Calculated properties

ZnSnO3 in Pnma was studied in r²SCAN, where its Vzz(Zn) equals -4.84 ×10²¹ V/m², its asymmetry parameter of the electric field gradient at Zn equals 0.70, its Zn quadrupolar coupling magnitude equals 14.3 MHz, its highest Zn NQR frequency equals 3.97 MHz, its Vzz(Sn) equals 8.72 ×10²¹ V/m² and its asymmetry parameter of the electric field gradient at Sn equals 0.47.
FeRhSbO6 in P-31c was studied in r2SCAN+U, where its Sb quadrupolar coupling magnitude equals 68.1 MHz, its highest Sb NQR frequency equals 20.4 MHz, its Vzz(O) equals -10.5 ×10²¹ V/m², its asymmetry parameter of the electric field gradient at O equals 0.01, its O quadrupolar coupling magnitude equals 6.50 MHz and its highest O NQR frequency equals 1.95 MHz.
La3Ir3Si2 in Pnma was studied in r²SCAN, where its DOS at EF with SOC equals 0.63 per eV per atom and its cohesion energy calculated with SO coupling equals 6.00 eV atom⁻¹.
Sr3O2(SO4) in Cmc2_1 was studied in HSE06, where its calculated minimum direct energy gap equals 3.96 eV and its calculated Eg^SOC equals 3.96 eV.
Na5Nb2F13 in C2/m was studied in r2SCAN shifted to the HSE06 gap, where its static refractive index n(0) equals 1.48, its ε∞ equals 2.18, its n at 589 nm equals 1.51, its birefringence in the long-wavelength limit equals 0.009, its 589 nm birefringence equals 0.029 and its lowest photon energy with direct absorption coefficient α_dir ≥ 1 μm⁻¹ equals 2.21 eV.
Within r²SCAN, Ag3Au2In in C2/c is found to have a CIELAB lightness L* of 85, a CIELAB a* of 2, a color parameter b* of 5 and a chroma in the CIE L*a*b* colour space of 6.
AgCu2InF8 in I-4 was studied in r2SCAN shifted to the HSE06 gap, where its calculated excess of the optical onset over the energy gap equals 0.07 eV, its lowest photon energy with direct absorption coefficient α_dir ≥ 10 μm⁻¹ equals 2.71 eV, its direct absorption coefficient at 589 nm equals 0.00 per μm and its photovoltaic efficiency limit of a 0.5 μm film from direct optical transitions equals 8.1 %.
Within r²SCAN, Ag2Zn(CO3)2 in C2/m is found to have an atomic volume of 11.1 Å³ per atom.
FrK5Br6 in C2/m was studied in r2SCAN+rVV10, where its mean Bader basin volume V_Bader of Fr equals 43.5 Å³, its mean Bader basin volume V_Bader of K equals 22.6 Å³ and its mean Bader basin volume V_Bader of Br equals 48.5 Å³.
Within r²SCAN, BaPd2Au3 in P6/mmm is found to have a spectral position of the reflectivity minimum of 570 nm and a reflectivity at the dip of 46 %.
ZrAu3Al2 in P63/mmc was studied in r²SCAN, where its Im ε_inter at ħω = 3 eV equals 13 and its Im ε_inter at ħω = 5 eV equals 8.4.
Within r2SCAN+rVV10, Sr3GeP4 in Pnma is found to have a C11 of 86.5 GPa, a C12 of 34.8 GPa, a C13 of 16.5 GPa, a C22 of 99.6 GPa, a C23 of 25.3 GPa and a C33 of 91.9 GPa.
Within r2SCAN+U, Sc3MoO7 in C222_1 is found to have a conduction-band effective mass of 1.30 mₑ.
Within r²SCAN, TiNb12In3 in Pmmm is found to have an Im ε_inter at ħω = 0.5 eV of 132, an Im ε_inter at ħω = 0.75 eV of 66, an Im ε_inter at ħω = 1 eV of 47, an Im ε_inter at ħω = 1.25 eV of 42, an Im ε_inter at ħω = 1.5 eV of 34 and an Im ε_inter at ħω = 2 eV of 25.
Ca2Hf3S8 in C2/m was studied in r²SCAN, where its Pugh's ratio B/G equals 2.45, its vl equals 4.47 km s⁻¹, its shear wave velocity equals 2.30 km s⁻¹, its Debye velocity equals 2.57 km s⁻¹, its Debye temperature (ΘD) equals 265 K and its amorphous limit of the lattice thermal conductivity equals 0.61 W/(m K).
Within r²SCAN, Sc3CP in Cmcm is found to have a modulus of rigidity (G) of 76.8 GPa, a modulus of elasticity in tension of 188 GPa, a Poisson's ratio ν of 0.23, a D_calc of 3.55 g/cm³, a bulk modulus (K) of 112 GPa and an A^U of 0.32.
Within r²SCAN, Ag12GaAl6 in R-3 is found to have a first-neighbor distance r(Ag–Al) of 2.78 angstrom and a first-neighbor distance r(Ag–Ga) of 2.87 angstrom.
Within r²SCAN, Ag4Ga2Al in P-1 is found to have an Im ε_inter at ħω = 0.5 eV of 104, an Im ε_inter at ħω = 0.75 eV of 70, an Im ε_inter at ħω = 1 eV of 49, an Im ε_inter at ħω = 1.25 eV of 36, an Im ε_inter at ħω = 1.5 eV of 27 and an Im ε_inter at ħω = 2 eV of 18.
ZnCr2O7 in P21 was studied in HSE06, where its calculated energy gap equals 3.90 eV.
PbCrPaO6 in P312 was studied in r2SCAN shifted to the HSE06 gap, where its lowest photon energy with direct absorption coefficient α_dir ≥ 1 μm⁻¹ equals 3.37 eV, its calculated excess of the optical onset over the energy gap equals 0.51 eV, its lowest photon energy with direct absorption coefficient α_dir ≥ 10 μm⁻¹ equals 3.60 eV, its direct absorption coefficient at 589 nm equals 0.00 per μm and its photovoltaic efficiency limit of a 0.5 μm film from direct optical transitions equals 1.9 %.
Within r²SCAN, BaAu2GaSn in P4/nmm is found to have a Ga quadrupolar coupling magnitude of 14.9 MHz, a highest Ga NQR frequency of 7.43 MHz, a Vzz(Sn) of -15.5 ×10²¹ V/m² and an asymmetry parameter of the electric field gradient at Sn of 0.00.
CaNi4P2 in R-3m was studied in r²SCAN, where its density of states at the Fermi level equals 0.57 per eV per atom.
RbVO2(IO3)2 in P-1 was studied in r²SCAN, where its C24 equals -6.8 GPa, its C25 equals -0.5 GPa, its C26 equals 1.3 GPa, its C34 equals -6.3 GPa, its C35 equals -0.2 GPa and its C36 equals 0.6 GPa.
Li2PbThBr8 in P-1 was studied in r2SCAN+rVV10, where its mean Bader basin volume V_Bader of Li equals 3.9 Å³, its mean Bader basin volume V_Bader of Pb equals 25.4 Å³, its mean Bader basin volume V_Bader of Th equals 21.3 Å³ and its mean Bader basin volume V_Bader of Br equals 41.4 Å³.
Sr2CoReO6 in R-3 was studied in r2SCAN+U, where its Vzz(O) equals 3.75 ×10²¹ V/m², its asymmetry parameter of the electric field gradient at O equals 0.30, its O quadrupolar coupling magnitude equals 2.32 MHz and its highest O NQR frequency equals 0.685 MHz.
Within r2SCAN+rVV10 shifted to the HSE06 gap, IrH2F6 in P2_1/c is found to have a static refractive index n(0) of 1.66, an ε∞ of 2.76, a n at 589 nm of 1.75, a birefringence in the long-wavelength limit of 0.201, a 589 nm birefringence of 0.263 and a lowest photon energy with direct absorption coefficient α_dir ≥ 1 μm⁻¹ of 2.26 eV.
CuSbO3F in P-1 was studied in r2SCAN+U, where its first-neighbor distance r(Cu–O) equals 1.85 angstrom, its first-neighbor distance r(Sb–O) equals 1.85 angstrom and its first-neighbor distance r(Cu–F) equals 2.02 angstrom.
Ba2Mg3ZnGe4 in P-4m2 was studied in r²SCAN, where its Im ε_inter at ħω = 3 eV equals 21 and its Im ε_inter at ħω = 5 eV equals 6.3.
Within r2SCAN shifted to the HSE06 gap, MgSi(BO3)2 in R-3 is found to have an ordinary index no at 589 nm (E ⊥ c) of 1.73 and a n (E ∥ c, λ = 589 nm) of 1.66.
Li2C5O5·2H2O in C2/c was studied in HSE06, where its calculated minimum direct energy gap equals 2.46 eV and its calculated Eg^SOC equals 2.43 eV.
Ca9Sb3N2 in P-3m1 was studied in r2SCAN+rVV10, where its E_form equals -1.14 eV atom⁻¹.
Sc2FeSn6 in Cmmm was studied in r²SCAN, where its atomic volume equals 23.0 Å³ per atom.